First-principles data

| compound | space group | system | theory | remark | result |
|---|---|---|---|---|---|
| ordered MoSSe0.5Te0.5 | - | Br substitutional on Se in a sheet, 1 in 6 | BEEF-vdW | - | net spin moment of the cell 1 μB; largest spin moment on one atom 0.343 μB |
| fcc Fe | Fm-3m | substitutional Ge atom, 1 in 27 | HSE06 | doubtful | net spin moment of the cell 78.89 μB |
| SiO2 | P2_12_12_1 | Zn substitutional on Si (site 2 of 2), 1 in 8 | PBEsol | - | net spin moment of the cell 2 μB; largest spin moment on one atom 0.278 μB |
| NaAcTe2 | R-3m | neutral interstitial Ac, 28-atom cell | PBEsol | doubtful | net spin moment of the cell 0.096 μB; largest spin moment on one atom 0.007 μB |
| MgNbOsGa | F-43m | Sc substitutional on Mg, 1 in 8 | LDA | doubtful | net spin moment of the cell 0.213 μB; largest spin moment on one atom 0.054 μB |
| vacancy-ordered double perovskite Rb2HfCl6 | Fm-3m | neutral interstitial Hf, 36-atom cell | PBEsol | doubtful: the moment doesn't fit the electron count, so bands are partly filled on this k-mesh | net spin moment of the cell 0.500 μB; largest spin moment on one atom 0.191 μB |
| CsLaTe2 | P6_3/mmc | neutral missing Te atom, 32-atom cell | r2SCAN | doubtful: the moment doesn't fit the electron count, so bands are partly filled on this k-mesh | net spin moment of the cell 1.331 μB; largest spin moment on one atom 0.110 μB |
| Pt5Pd3 | R-3m | Ni substituting for Pd, 1 in 12 | HSE06 | doubtful | net spin moment of the cell 17.23 μB |